First-principles data

- TlAuI2 in C2/m, -0.5% uniaxial strain along [001]: r²SCAN unit-cell edge length b 6.188 Å, lattice parameter c 6.341 Å, density 6.416 g/cm^3, average distance from each atom to its closest neighbor 2.725 Å, shortest I–neighbor distance in the first coordination shell 2.576 Å, longest I–X distance (X = first-shell neighbor) 2.576 Å